Computed values

1. Rb2C6I in P-3m1, #164: r2SCAN V/N 19 Å³/atom
2. Pt5C2O2Cl10 in P1, #1: r2SCAN+D4 V/N 23 Å³/atom
3. BeCN2 in Cmc21, #36: r2SCAN V/N 8 Å³/atom
4. YGe2 in I41/amd, #141, spin polarisation off: r2SCAN V/N 22 Å³/atom